strontium gallium arsenide SrGaAs (No. 156); BEEF-vdW; C33: 48.10 GPa; C44: 28.44 GPa; ν (Hill average): 0.261; vL (polycrystal): 3.650 km s⁻¹; speed of sound (shear waves, polycrystal): 2.077 km s⁻¹; Debye temperature from elastic constants: 228.0 K
barium calcium selenide BaCaSe2 (No. 194); DD-RSH-CAM; computed bandgap: 3.1 eV
In5As2Sb3 (R3m); optB88-vdW (remark: doubtful: it includes the strain energy of another functional's geometry); enthalpy of formation: -0.1 eV per atom
Sr-Ag-Sn compound SrAg2Sn2 (No. 139); r2SCAN; ρλ along the c-axis: 12.06 10⁻¹⁶ Ω m²